DFT results

Within rev-vdW-DF2, the band of the O-H stretch of OH bonded to Si (one mode per cell) at the reacting site after the step O-H* + Hf(OMe)4 → O-Hf(OMe)3* + MeOH on α-cristobalite SiO2(101) with 4.9 single silanols per nm² (1.6 nm² cell) (remark: not checked against measurements; the product may have lower forms) is found to have an infrared intensity (per cell, field normal to the surface) of 6.4 km/mol.
Within rev-vdW-DF2, the band of the rock of SiH2 bonded to Cl and Ge (one mode per cell) at the reacting site after the step SiH2Cl2(g) → SiH2Cl* + Cl* (at the two atoms of one dimer (bare Si and bare Ge)) on otherwise H-covered Si(001)-2×1 (2.4 nm² cell) (remark: not checked against measurements; the product may have lower forms) is found to have an infrared intensity (per cell, field normal to the surface) of 0.0 km/mol.
Within PBEsol, the band of the antisymmetric Mo-F stretch of F bonded to Mo (mixed with the wag of NH2 bonded to Si; motion of the slab's own bonds; 5 modes per cell) at the reacting site before the step N-MoF5* + NH3 → N-MoF4(NH2)* + HF (earlier: MoF6 binds at N-H and loses F as HF; one surface proton had also moved) on β-Si3N4(0001) with 6.0 NH2 and 6.0 NH per nm² (1.5 nm² cell) (remark: not checked against measurements; less sure, as it couples to atoms that were held) is found to have an infrared intensity (per cell, field normal to the surface) of 49 km/mol.
The band of the Si-O stretch of O bonded to two Al and Si (mixed with the skeletal bend at Si bonded to three C and O; one mode per cell) at the reacting site after the step O-H* + SiMe3Cl → O-SiMe3* + HCl on hydroxylated α-Al2O3(0001), with 15.3 bridging OH per nm² (1.4 nm² cell) was studied in PBEsol (remark: not checked against measurements; the product may have lower forms; rough, from few k-points), where its infrared intensity (per cell, summed over both in-plane directions) equals 67 km/mol.
The band of the twist of SiH2 bonded to two Ge (2 modes per cell) at the reacting site before the step H* + H* → H2(g) (with both atoms from the first of two neighbouring top atoms that aren't dimerised (SiH-H and SiH-H); each site atom also has an outer H) on H-covered Ge(001)-2×1, with its top layer of Si (2.6 nm² cell) was studied in PBEsol (remark: not checked against measurements), where its infrared intensity (per cell, field normal to the surface) equals 0.0 km/mol.
The band of the bend of NH bonded to three Al (the higher in wavenumber of 2 such; 2 modes per cell) at the reacting site before the step N-H* + HfCl4 → N-HfCl3* + HCl on AlN(10-10) passivated with one NH2 group on every outermost Al and one H atom on every outermost N (0.9 nm² per periodic cell) was studied in PBEsol (remark: not checked against measurements), where its infrared intensity (per cell, field normal to the surface) equals 0.1 km/mol.
Within rev-vdW-DF2, the band of the bend of GeH bonded to Ge and two Si (2 modes per cell) at the reacting site after the step Si-H* + Hf(NMe2)4 → Si-Hf(NMe2)3* + HNMe2 on H/Si0.5Ge0.5(100)-(2×1) with two H per dimer (one on each atom) (1.2 nm² per periodic cell) (remark: not checked against measurements; one random arrangement of the alloy; the product may have lower forms) is found to have an infrared intensity (per cell, field normal to the surface) of 0.5 km/mol.